[SevenNet-l3i5 (machine-learned potential)] SrZn2PbTe4 in P2/m: formation energy from the elements = -0.58 eV/atom